According to HSE06 on r2SCAN+rVV10 geometries, a free-standing (010) slab of monoclinic (P21/c) ZrO2 with 4 cation layers (clean surface) (remark: not checked against measurements; the film left that phase as it relaxed, and what it became depends on the search; the k-mesh can miss a band edge) has an ionisation potential averaged over the two faces of 9.07 eV, an electron affinity χ (two-surface average) of 3.70 eV and a computed bandgap energy (counting any surface states) of 5.38 eV. According to one-shot HSE06 on r2SCAN+rVV10 orbitals and geometries, a slab model of the orthorhombic Pbcn Hf0.5Zr0.5O2 (001) surface (free-standing, 5 cation layers) (Miller indices referred to a 5.0 × 5.7 × 5.2 Å cell, alternating Hf and Zr planes, clean surface) (remark: this method missed its lab check; the k-mesh can miss a band edge) has a mean bulk-based ionization potential (IP) of the top and bottom surfaces of 8.23 eV. At the r2SCAN+rVV10 level, a freestanding (011)-oriented HfO2 thin film 12 cation layers thick, cut from the ferroelectric orthorhombic Pca2_1 phase (polarization along c, per 37 Å² cell: 3 H2O on each side, 1 H⁺ removed from the positive side and added to the negative side) (remark: the same calculation in HSE06 missed its lab check; some molecules are loosely bound and turn easily; sensitive to the arrangement of H; the k-mesh can miss a band edge) shows an IE from the bulk valence band edge (P⁺ face) of 6.62 eV and an ionisation potential from the bulk valence band maximum at the negatively polarised face of 6.53 eV.